Calculated properties

the gas-phase reaction Al(CH3CH2CH2CH2)(CH3)2 → Al(CH3)2 + CH3CH2CH2CH2 by ωB97M(2)//PBE0-D3(BJ) (remark: not checked against measurements) => ΔrH(298 K) 335.1 kJ mol⁻¹
gas-phase abstraction Al(CH3CH(CH3)O)(CH3)2 + CH3 → Al(CH3CH(CH2)O)(CH3)2 + CH4 by ωB97M-V//ωB97X-D3(BJ) => ΔrH(298 K) -10.0 kJ mol⁻¹, reaction Gibbs energy ΔrG at 100 °C and 1 bar -6.8 kJ mol⁻¹, reaction Gibbs energy ΔrG at 200 °C and 1 bar -6.0 kJ mol⁻¹, reaction Gibbs energy ΔrG at 300 °C and 1 bar -5.3 kJ mol⁻¹, reaction Gibbs energy ΔrG at 400 °C and 1 bar -4.6 kJ mol⁻¹
the gas-phase protolysis AlF3 + HCl → AlClF2 + HF by PW6B95-D3(BJ)//ωB97X-D3(BJ) => ΔrH(298 K) 23.4 kJ mol⁻¹
gas-phase reaction between SiH3N(CH3)2 and OH yielding SiH2N(CH3)2 and H2O by abstraction by PBE0-D3(BJ)//ωB97X-D3(BJ) => ΔrH(298 K) -125.9 kJ mol⁻¹
gas-phase reaction Zr(NMe2)4 + NH3 → Zr(NH2)(NMe2)3 + HNMe2 by ωB97M(2)//PBE0-D3(BJ) (remark: not checked against measurements) => ΔH_rxn at 298 K 7.9 kJ mol⁻¹
the gas-phase reaction CH2CHCHCH2 → CH2CHCCH + H2 by RPBE//PBE0-D3(BJ) (remark: not checked against measurements) => ΔrH(298 K) 169.4 kJ mol⁻¹
gas-phase reaction cyclo[C(CH3)(SiH3)CHCHCHCH] → MeCp + SiH3 by r2SCAN+rVV10//PBE0-D3(BJ) => ΔrH(298 K) 249.3 kJ mol⁻¹
gas-phase reaction Al(dmap)I2 → Al(CH3NCH2CH(CH3)O)I2 + CH3, dmap: 1-dimethylamino-2-propoxide by CCSD(T)//PBE0-D3(BJ) (remark: not checked against measurements) => ΔrH(298 K) 332.3 kJ mol⁻¹
gas-phase oxidative addition Pt(CH3)2(cod) + Si2H6 → Pt(SiH3)2(CH3)2(cod), cod: 1,5-cyclooctadiene by ωB97M-V//ωB97X-D3(BJ) (remark: this method missed its lab check on transition metals' reaction enthalpies) => ΔrH(298 K) -50.0 kJ mol⁻¹, reaction Gibbs energy ΔrG at 100 °C and 1 bar 21.3 kJ mol⁻¹, reaction Gibbs energy ΔrG at 200 °C and 1 bar 40.3 kJ mol⁻¹, reaction Gibbs energy ΔrG at 300 °C and 1 bar 59.2 kJ mol⁻¹, reaction Gibbs energy ΔrG at 400 °C and 1 bar 77.9 kJ mol⁻¹
gas-phase reaction Mo(CO)5 + Si(OH)2(OSiH3)2 → MoH(OSi(OH)(OSiH3)2)(CO)5, second reactant: a molecular model of a geminal silanol; surface modeled: silica by PBE0-D3(BJ)//ωB97X-D3(BJ) (remark: not checked against measurements) => ΔrH(298 K) -7.9 kJ mol⁻¹
gas-phase reaction TiCp2Cl2 + HF → TiCpFCl2 + CpH by PBE0-D3(BJ) (remark: not checked against measurements) => ΔH_rxn at 298 K -43.8 kJ mol⁻¹, reaction entropy change at 298 K, 1 bar 54 J/(mol K)
gas-phase reaction Ru(CH2CHCH2)2(cod) → Ru(CH2CHCH2)2 + cod, cod: 1,5-cyclooctadiene by r2SCAN+rVV10//PBE0-D3(BJ) (remark: not checked against measurements; a ground state's spin is unsure) => ΔrH(298 K) 251.8 kJ mol⁻¹
gas-phase reaction Te(NMe2)2 → TeH(NMe2) + MeN=CH2 by r2SCAN-D4//PBE0-D3(BJ) (remark: not checked against measurements) => ΔH_rxn at 298 K 72.9 kJ mol⁻¹
the gas-phase addition MoO2Cl2 + HCHO → Mo(HCOO)(OH)Cl2 by PBE0-D3(BJ)//ωB97X-D3(BJ) (remark: not checked against measurements) => ΔrH(298 K) -55.9 kJ mol⁻¹
gas-phase reaction between NbF5 and SiCl3 yielding NbF4 and SiCl3F by abstraction by PBE0-D3(BJ)//ωB97X-D3(BJ) (remark: the same calculation in ωB97M-V missed its lab check on transition metals' reaction enthalpies) => ΔrH(298 K) -115.3 kJ mol⁻¹
gas-phase reaction Rh(CH2CHCH2)(CO)2 → Rh(CO)2 + CH2CHCH2 by ωB97M(2)//PBE0-D3(BJ) (remark: not checked against measurements) => ΔrH(298 K) 352.8 kJ mol⁻¹